Simulation summary

formula & space group & case & functional & remark & total (electronic + ionic) dielectric constant & expt. \\
\hline
rhombohedral perovskite GaLaO₃ & - & - & r²SCAN & - & 31 & GaLaO3 (perovskite, Pnma): static permittivity = 25 (298 K) \\
LuLiSi₂O₆ & R3̄ & - & r2SCAN+D3(BJ)-ATM & - & 11 & - \\
CsAuBr6 & R-3 & - & PBEsol & doubtful & 11 & - \\
CuAlCl4 & C2 & - & r2SCAN+D3(BJ) & - & 4 & - \\
Bi₅SbWO₁₂ & P1 & - & PBEsol & - & 47 & - \\
Mg₂SiO₄ & P3̄m1 & +2.4% uniaxial strain along [1-100] & r²SCAN & - & 8 & unstrained Mg2SiO4 (forsterite, Pnma): static permittivity = 6.5 \\
RbCdIrI2Br2Cl2 & P1 & - & PBEsol & - & 7 & - \\
SrPbF6 & R-3 & - & r²SCAN & - & 5 & - \\
NaK₂As & F4̄3m & - & PBEsol & doubtful & 19 & - \\
MgCdTe2 & Pmn21 & - & r²SCAN & - & 9 & - \\
ZnNaP & P6̄m2 & - & PBEsol & doubtful & 15 & - \\
Ga₂ScYN₄ & C2/m & - & r²SCAN & - & 38 & - \\